DFT results

1. a 6-atom Ni cluster on Al(111), lowest heaped or upright form: r2SCAN+rVV10 shortest Ni-Ni distance within the cluster 2.37 Å, shortest distance to a surface Al atom 2.23 Å, net Hirshfeld spin moment on the cluster 0.6 μB, adhesion energy against the free cluster frozen in this shape (positive if bound) 13.01 eV
2. Si(100)-(2×1), with one Cl on each dimer atom, etch step (*Si)2(*SiCl)Si• + F2(g) → (*Si)2(*SiCl)SiF + F(g) (the dangling bond taking F from F2), 1.18 nm² cell: HSE06-D3(BJ)//r2SCAN+rVV10 with a ωB97M-V cluster correction (remark: not checked against measurements; its electronic state is in doubt; other bonds change too) reaction energy (from the separated reactants to the adsorbed products, before desorption) -7.68 eV, desorption energy of the gaseous product 3.41 eV
3. N on O's site in amorphous InGaZnO4 of low density (5.53 g/cm³), at an O site originally bonded to Ga at 1.86 Å, Zn at 1.94 Å, In at 2.32 Å, In at 2.40 Å, Fermi level at the conduction band minimum, against ½N2 and ½O2: DD-PBE0 (remark: a learned potential made the glass; not checked against measurements, and a related check on crystals missed; a single hole may be bound too weakly; one site in one model) formation energy (charge 0) 4.97 eV
4. Ir(CH<sub>2</sub>CHCH<sub>2</sub>)* + O* → Ir(CH<sub>2</sub>CCH<sub>2</sub>)* + OH* on Ir(111): rev-vdW-DF2 (remark: this method puts whole depositions too far uphill) reaction energy (each species adsorbed separately) 0.62 eV
5. vacuum-separated HfO<sub>2</sub> (001) slab containing 2 cation planes and constructed from the tetragonal structure (space group P42/nmc), orientation given for a 3.6 × 3.6 × 5.2 Å bulk cell, uncapped, in-plane lattice optimized within the film's symmetry, areas referred to the as-cut film: one-shot HSE06 on r2SCAN+rVV10 orbitals and geometries (remark: not checked against measurements) energy of the crystal that it was cut from relative to the bulk monoclinic (P21/c) phase 155.5 meV per cation
6. α-cristobalite SiO<sub>2</sub>(101) slab with single (Q3) silanols at a coverage of 4.9 nm⁻², Ta atom (in C8H24N4Ta; bonded to 4 N, and to O of the surface) of the adsorbed product of the step O-H* + Ta(NMe2)5 → O-Ta(NMe2)4* + HNMe2, surface coverage 0.61 nm⁻²: r2SCAN ΔSCF on r2SCAN+rVV10 geometries (remark: not checked against measurements; the product may have lower forms; less sure for a transition metal in a compound) core-level Ta 4f7/2 binding-energy shift (relative to Ta bonded to 5 N in gaseous Ta(NMe2)5) 0.91 eV, initial-state part of the Ta 4f7/2 shift (relative to Ta bonded to 5 N in gaseous Ta(NMe2)5) 1.33 eV, final-state (screening) part of the Ta 4f7/2 shift (relative to Ta bonded to 5 N in gaseous Ta(NMe2)5) -0.42 eV
7. 4-formula-unit SrTiO<sub>3</sub> perovskite supercell with 1 La substituted for Sr and 1 Al for Ti, lowest arrangement found, (001) film clamped to the lattice of LaNiO3, space group P2, pseudocubic axes a ≤ b: PBEsol on r2SCAN+rVV10 geometries (remark: not checked against measurements; for one orientation of the dopants) mean Born effective charge of Sr along a 2.58 e, mean Born effective charge of Sr along b 2.51 e, mean Born effective charge of Sr along c 2.67 e, mean Born effective charge of La along a 4.09 e, mean Born effective charge of La along b 4.39 e, mean Born effective charge of La along c 4.37 e
8. F interstitial in amorphous In-Ga-Zn-O (In:Ga:Zn = 4:2:3), site of a threefold-coordinated fluoride anion at charge -1, F bound to Zn at 2.00 Å and In at 2.24 and 2.25 Å, E<sub>F</sub> at the bottom of the conduction band, with respect to ½F<sub>2</sub>: HISS (remark: a learned potential made the glass; not checked against measurements; one site in one model) formation energy (charge -1) -3.50 eV
9. β-trisilicon tetranitride (P6<sub>3</sub>/m), point defect N<sub>Si</sub>, charge +1, atom: N with 4 N at 1.51 to 1.54 Å, part of the defect: HSE06 ΔSCF on r2SCAN geometries (remark: such values missed their lab check) core-level N 1s binding-energy shift (relative to the mean over N's sites in the perfect crystal) 8.55 eV
10. interstitial-type O defect near the boundary of non-crystalline HfO<sub>2</sub> on non-crystalline SiO<sub>2</sub>, in SiO<sub>2</sub> (amorphous), d = 0.7 Å from interface 2, bonded neighbours 1 Hf + 1 Si and 2 Hf + 1 Si in charge states 0 and -2, respectively: HSE06 (remark: one site in one model; its depth differs with its charge; this method missed its lab check) isotropic O-17 hyperfine coupling of the atom with the most spin (charge state -1) -55.2 MHz
11. LaPd<sub>2</sub>Al<sub>2</sub> (P4/nmm), r2SCAN-relaxed structure: LAK + Boltzmann transport with a constant relaxation time (remark: the same calculation in r2SCAN missed its lab check on Hall coefficients for a constant mean free path; the mean Hall coefficient's sign depends on the scattering that is assumed; so anisotropic that a polycrystal's value can lie far from the mean) ordinary weak-field Hall coefficient at 295 K (negative if electron-like) (field along a) 0.573 ×10⁻¹⁰ m³/C, ordinary weak-field Hall coefficient at 295 K (negative if electron-like) (field along c) 1.69 ×10⁻¹⁰ m³/C, ordinary weak-field Hall coefficient at 295 K (negative if electron-like) (averaged over directions) 0.945 ×10⁻¹⁰ m³/C
12. excess Ru atom in non-crystalline Ni<sub>60</sub>Nb<sub>40</sub>, relaxed from the largest voids, site-averaged: r²SCAN (remark: not checked against measurements; a learned potential made the glass) solution energy (against bulk Ru) 0.04 eV, solution energy at the easiest hop's saddle (against bulk Ru) 1.45 eV
13. Σ9 (110) twist grain boundary in bcc Mo: r²SCAN shortest Mo-Mo distance 2.53 Å
14. bare RuAl(110), C atom (bonded to 3 H and C; C-C 1.52 Å) of intact adsorbed GaEt3, coverage 1.00 per nm²: r2SCAN+rVV10 (remark: partly dissociated, with a bond stretched by over 18%; at best metastable, as a reacted form is lower) shortest bond length C-H 1.09 Å, longest bond length C-H 1.13 Å, height above the adsorbate-free surface's top heavy atom 2.7 Å
15. CH<sub>3</sub>C(O)CHC(CH<sub>2</sub>)O(ads) → CH<sub>3</sub>C(O)CHCCH<sub>2</sub>(ads) + O(ads) on Si-terminated NiSi<sub>2</sub>(111): rev-vdW-DF2 (remark: not checked against measurements) reaction energy (each species adsorbed separately) 0.05 eV
16. disilicon dinitride oxide (Cmc2<sub>1</sub>), point defect V<sub>N</sub>, charge +1, atom: Si with 1 O at 1.61 Å and 2 N at 1.71 to 1.72 Å, 1.7 Å from the defect: HSE06 ΔSCF on r2SCAN geometries (remark: such values missed their lab check; the frozen core may make Si's shifts 10 to 20% too large) core-level Si 2p binding-energy shift (relative to the perfect crystal) 0.81 eV
17. dititanium nitride (P4<sub>2</sub>/mnm), O bound to the N vacancy, O coordination: 6 Ti, incl. E<sub>f</sub>(V_N) vs. elemental N, O source: O<sub>2</sub> gas: RPBE on rescaled r2SCAN geometries (remark: not checked against measurements) solution energy (without zero-point energy) -1.39 eV, solution energy (with zero-point energy from r2SCAN) -1.35 eV
18. H<sub>3</sub>PO<sub>4</sub>-aided reaction of SiF<sub>3</sub>-N(SiH<sub>3</sub>)<sub>2</sub> (SiN cluster model) with liquid water to break the Si-N bond, 3 extra explicit H2O, [etchant] = 1 M, associative alternative to the lowest pathway found: PBE0-D3(BJ)/SMD//B3LYP-D4 (remark: this method missed its lab check; ωB97M-V's Si-N barriers are far below those from measured etch rates) Gibbs energy barrier at 25 °C (largest rise from the reactants or any minimum reached first) 45.9 kJ/mol
19. otherwise H-covered diamond(001)-2×1, reaction H(g) + CH3* → CH2* + H2(g) (abstraction by a radical) at a surface C atom, a neighbouring C bears H, 1.01 nm² cell: r2SCAN+rVV10 (remark: not checked against measurements) adsorption energy before reaction (negative if bound) -0.09 eV, reaction energy (from the separated reactants to the separated products) -0.35 eV, reaction energy (from the separated reactants to the adsorbed products, before desorption) -0.40 eV, desorption energy of the gaseous product 0.04 eV
20. silicon vacancy close to the Si(001)/Si<sub>4</sub>O<sub>5</sub>N<sub>2</sub> interface, in Si, d = 5.0 Å from interface 2, site CN = 4 (Si), E<sub>F</sub> − E<sub>V</sub>(Si) = 0, referenced to Si: HSE06 (remark: one site in one model; the defect moves or rebonds away from this site; not checked against measurements) formation energy (charge -1) 3.28 eV
21. dissociative ionization of gaseous CF<sub>3</sub>OCF=CF<sub>2</sub> to CF<sub>3</sub>OCFCF⁺ + F + 2e⁻ by electron impact, parent molecule: perfluoro(methyl vinyl ether): PBE0-D3(BJ)//ωB97X-D3(BJ) (remark: a ground state's spin is unsure) thermochemical threshold energy at 0 K 14.73 eV
22. reaction Ti(N(CH3)2)4* + H* → Ti(N(CH3)2)3* + HN(CH3)2* on Al-terminated γ-TiAl(110): r2SCAN+rVV10//rev-vdW-DF2 (remark: the same calculation in rev-vdW-DF2 missed its lab check; a lower path, on which other bonds change too, may exist; the slab's lower magnetic state isn't used) activation barrier from the separately adsorbed reactants 1.65 eV
23. clean W(110) surface, C atom (bonded to 3 H and Si; one of 2 alike) of intact adsorbed SiMe2(NMe2)2, surface coverage 0.88 nm⁻²: RPBE ΔSCF on r2SCAN+rVV10 geometries (remark: its lab check passed, but had no case like this; at best metastable, as a reacted form is lower) core-level C 1s binding energy (from the Fermi level, calibrated to one measured line) 284.63 eV
24. SiO2 on Si(110), Si atom (bonded to 4 O at 1.57 to 1.74 Å; 2.4 Å from the defect's centre; 2.1 Å into the amorphous SiO2 from the interface) at interstitial H (charge +1; 3.0 Å into the amorphous SiO2 from the interface) in a stack: r2SCAN ΔSCF on HSE06 geometries (remark: atoms' shifts narrowly missed their lab check; one small model of the interface; the frozen core made Si's shifts 12% too large in test molecules) core-level Si 2p binding-energy shift (relative to the same atom without the defect) 1.48 eV